Computed values

Tl2HgCd3Te5 in Cm by DD-RSH-CAM with spin-orbit coupling => offset of the lowest direct gap above the band gap calculated with DD-RSH-CAM 0.07 eV
YMnScS4 in Imma, (211) surface by r2SCAN => E_surf 0.75 J/m2
ErY3Cu4Ge4 in P3m1, without spin polarization by r2SCAN+rVV10 => modulus of rigidity (G) 53.5 GPa, Young modulus 134 GPa
PdIn2SiSe6 in P31 by r2SCAN+rVV10 => average volume per atom 26.4 Å³/atom
(130) Cu2GeSb2S6 surface in Cm by r2SCAN+rVV10 (remark: may be polar) => E_surf 0.44 J/m2
Cu2CSe3 in Cmc21 by r2SCAN+rVV10 => D_calc 5.70 g/cm3, energy relative to competing phases 57 meV atom⁻¹, cohesive energy (E_coh) 4.09 eV atom⁻¹, electronic DOS g(E_F) 0.43 per eV per atom
HfNiAs2 in P-6m2 by r2SCAN+rVV10 => average volume per atom 16.8 Å³/atom
RuIrSe4 in P21/c by r2SCAN+rVV10 => average volume per atom 17.8 Å³/atom
NaScTe2 in P-3m1 by r2SCAN+rVV10 => D_calc 4.70 g/cm3, energy relative to competing phases -92 meV atom⁻¹, cohesive energy (E_coh) 4.00 eV atom⁻¹
Zr4W3Os9 in Pm-3m by r2SCAN => average volume per atom 16.2 Å³/atom
ZnGaON in Pmc21 by HSE06 => theoretical minimum direct band gap 1.82 eV
MnRhGa in P3m1 by r2SCAN => largest atomic magnetic moment 3.83 μ_B, saturation magnetisation μ_0M_s 1.13 T, absolute spin polarisation at the Fermi level 41 %, energy gain of the FM state over the most stable alternative spin configuration 8 meV per magnetic atom
V4MnCo3 in Im-3m by r2SCAN => ΔE_f -0.14 eV atom⁻¹
TiSbO2 in C2/c, without spin polarization by r2SCAN+U+rVV10 => D_calc 5.23 g/cm3, electronic DOS g(E_F) 0.002 per eV per atom
Mn2TiAl in Fm-3m by r2SCAN => largest atomic magnetic moment 2.39 μ_B, saturation magnetisation μ_0M_s 0.71 T, absolute spin polarisation at the Fermi level 18 %
ScFe4Si2 in Pnnm by r2SCAN => average volume per atom 13.2 Å³/atom
InGaO in P3m1 by r2SCAN => D_calc 5.99 g/cm3, energy relative to competing phases 322 meV atom⁻¹, cohesive energy (E_coh) 3.55 eV atom⁻¹, electronic DOS g(E_F) 0.10 per eV per atom
Al7C in R-3, no spin by r2SCAN => average volume per atom 14.6 Å³/atom
ZrSi2N4 in P-3m1 by r2SCAN => net magnetic moment μ 0.00 μB per atom
Cu4ZnO3 in C2 by r2SCAN => average volume per atom 12.6 Å³/atom
SrCaAg2Bi2 in P21/m by r2SCAN+rVV10 => theoretical E_gap 0.00 eV
V2AsTe in P63/mmc by a learned potential, on a structure that the potential relaxed and DFT didn't => V_MLIP (MLIP-relaxed geometry, not DFT-relaxed) 18.60 Å³/atom, E_f (MLIP energy and geometry, not DFT-relaxed) -0.339 eV atom⁻¹, ML-potential decomposition energy (negative if stable, structure relaxed by the potential and not by DFT) 193 meV atom⁻¹
HfNb3Fe3RuAl16 in P4mm by r2SCAN => ΔE_f -0.40 eV atom⁻¹
Ag3InHfO5 in P31m by r2SCAN => D_calc 7.73 g/cm3, energy relative to competing phases 19 meV atom⁻¹, cohesive energy (E_coh) 4.82 eV atom⁻¹